First-principles data

Task: estimate the r²SCAN result for Mo3Ge2N2 (space group P-6m2).
Answer: mass density 8.60 g/cc, ΔE vs. competing phases 202 meV atom⁻¹, cohesive energy 5.07 eV atom⁻¹ and density of states at the Fermi level 0.32 per eV per atom

Q: What does r²SCAN give for Bi1 Gd3 O6 (space group P-3m1, #164)?
A: The mass density is 8.90 g/cc, the ΔE vs. competing phases is 71 meV atom⁻¹ and the cohesive energy is 6.20 eV atom⁻¹.

Task: estimate the r²SCAN result for Mg1 Te1 (space group Pnnm, #58).
Answer: mass density 3.63 g/cc and cohesive energy 3.02 eV atom⁻¹
Measurements on Mg1 Te1 (phase not stated) find a cohesive energy of 132 kcal/mol (four-coordinate structure). Measurements on Mg1 Te1 (wurtzite, P63mc) find a density of 3.85 g/cm³.

Q: What does r²SCAN+U give for Fe11 O17 (space group C2/c, #15)?
A: The mass density is 5.19 g/cc and the ΔE vs. competing phases is 34 meV atom⁻¹.